Calculated properties

formula	theory	unit-cell parameter a [Å]	experiment
rock salt EuSe	DFT-PBE	6.109	a = 6.191 Å (298 K)